Calculated properties

cubic Al₃InN₄ (P-43m), neutral Al_In defect, 32-atom cell by SCAN => calculated widest gap near the Fermi level 3.104 eV, calculated gap between filled and empty levels 3.104 eV
trigonal InGaSb₂ (P3m1) by GGA-PBEsol => lattice constant a 4.452 Å, lattice constant c 7.353 Å, density 5.633 g/cm³, mean distance to the nearest neighbour 2.697 Å, mean distance from In to its 4 nearest neighbours 2.788 Å
zirconium(III) nitride, slab model of the (10-10) surface, about 11 Å thick, with C for the outermost N by GGA-PBEsol => mean distance to the nearest neighbour 2.254 Å, height between the outermost atoms 9.693 Å, distance from a replaced site to the nearest atom of the rest of the film 2.202 Å
rock-salt carborundum (Fm-3m), Al_Si defect, 12.5% Al by r²SCAN => density of states within about 0.4 eV of the Fermi level 0.175 states/eV per atom
MgZn2O3 (P3m1), Ag substituting for Zn (site 4 of 4), 1 in 12 by PET-OMat-S (machine-learned potential) => substitution energy 3.59 eV
B4 zinc monoxide(11-20) surface, 9.9 Å film by GGA-PBEsol (remark: doubtful: it includes the strain energy of another functional's geometry) => surface energy 1.00 J/m²
gallium monotelluride, 2D slab by GGA-PBEsol => electron affinity 3.81 eV
MoSTe, 2D slab by GGA-PBE (remark: doubtful) => electron affinity 4.82 eV